Compound	Symmetry	System	Theory	Remark	Result
Ni₃V(101̄0) surface	P6₃/mmc	thickness t = 8.5 Å	hybrid DFT (HSE06)	doubtful: it includes the strain energy of another functional's geometry	surface energy σ 2.47 J m⁻²
Ba3MoO6	C2/m	(010) surface, 12.1 Å film	DFT-PBEsol	doubtful: the cells may differ in a second way, such as a distortion that only some of them made, so their differences needn't come from the stated change	electron affinity (EA) 2.27 eV
Al₅Ni₂CoRu₂(110) surface	P4/mmm	thickness t = 4.2 Å	DFT-PBEsol	doubtful	total magnetic moment per atom 0.01 Bohr magnetons per atom
Sn₄Au(110) surface	I4₁/a	thickness t = 4.4 Å	DFT (r2SCAN)	-	mean NN distance 2.769 Å; distance between the top and bottom atomic planes of the slab 2.755 Å; minimum nearest-neighbour distance 2.716 Å